DFT results

Formula & Space group & Method & Remark & Energy of mixing from ScZnSn and ScCdSn in the P63/mmc structure [meV/atom] \\
\hline
Sc-Zn-Cd-Sn compound Sc$_{2}$ZnCdSn$_{2}$ & Amm2 & vdW-DF-C09 & doubtful: it includes the strain energy of another functional's geometry & 16.07 \\
Sc4ZnCd3Sn4 & Imm2 & GGA-PBEsol & doubtful: the cell and its end members may not have kept one structure & 7.108 \\